- PbSrBa2Te2S2 [#10]: PBEsol bulk elastic modulus 41 GPa